Calculated properties

perovskite BaTiO3 with 2 Nd for Ba and 1 Ba vacancy in 8 formula units (lowest arrangement found, stress-free, space group P4mm, pseudocubic axes a ≤ b ≤ c) was studied in r2SCAN+rVV10 (remark: this method missed its lab check; the cell is polar, so this may be a frozen ferroelectric's response), where its polar soft-mode frequency ω_SM along a equals 42 cm⁻¹, its soft phonon frequency for polarization along b equals 42 cm⁻¹, its soft-mode frequency ω_s in the c direction equals 81 cm⁻¹, its soft-mode dielectric strength normalised to the sum over all polar phonons (E ∥ a) equals 0.90, its soft-mode share of the b-axis lattice permittivity equals 0.90 and its soft-mode fraction of the ionic dielectric constant along c equals 0.17. Within r2SCAN+rVV10, Ruddlesden-Popper Sr5Ti4O13 with 1 K for Sr and 1 Ta for Ti in 2 formula units (lowest arrangement found, stress-free, space group C2, the ideal Ruddlesden-Popper cell's axes a ≤ b) (remark: this method missed its lab check; the cell is polar, so this may be a frozen ferroelectric's response) is found to have a polar soft-mode frequency ω_SM along a of 92 cm⁻¹, a soft phonon frequency for polarization along b of 93 cm⁻¹, a soft-mode frequency ω_s in the c direction of 231 cm⁻¹, a soft-mode dielectric strength normalised to the sum over all polar phonons (E ∥ a) of 0.20, a soft-mode share of the b-axis lattice permittivity of 0.15 and a soft-mode fraction of the ionic dielectric constant along c of 0.12. Within GGA-PBEsol, perovskite-phase KNbO3 ((111) film, ε_biax = 0%, Cm, pseudocubic axes ordered a ≤ b ≤ c) (remark: the same calculation in r2SCAN+rVV10 missed its lab check; functionals give different space groups; the cell is polar, so this may be a frozen ferroelectric's response; r2SCAN+rVV10 missed a lab check of how strain shifts anatase's soft mode) is found to have a polar soft-mode frequency ω_SM along a of 192 cm⁻¹, a soft phonon frequency for polarization along b of 192 cm⁻¹, a soft-mode frequency ω_s in the c direction of 192 cm⁻¹, a soft-mode dielectric strength normalised to the sum over all polar phonons (E ∥ a) of 0.85, a soft-mode share of the b-axis lattice permittivity of 0.10 and a soft-mode fraction of the ionic dielectric constant along c of 0.10.